{"compound": "tetragonal Be5 C1 N2", "space_group": "I4̄m2, No. 119", "method": "PBE", "calculated density [g/cm^3]": 2.56, "energy relative to competing phases [meV/atom]": 102, "E_coh [eV atom⁻¹]": 5.28}
{"compound": "rhombohedral Fe1 Mn2 O6 Sb1", "space_group": "R3, No. 146", "lab value": "Fe1 Mn2 O6 Sb1 (ilmenite type, R-3): density = 5.63 g/cm³", "method": "r²SCAN+U", "calculated density [g/cm^3]": 5.58, "energy relative to competing phases [meV/atom]": -28}
{"compound": "tetragonal H1 P1 Sr1 Zn1", "space_group": "P4/nmm, No. 129", "method": "PBE", "calculated density [g/cm^3]": 4.25, "energy relative to competing phases [meV/atom]": -13, "E_coh [eV atom⁻¹]": 2.78}
{"compound": "SmAu4In", "space_group": "F-43m", "method": "r2SCAN", "calculated density [g/cm^3]": 14.21, "N(EF) [per eV per atom]": 0.106}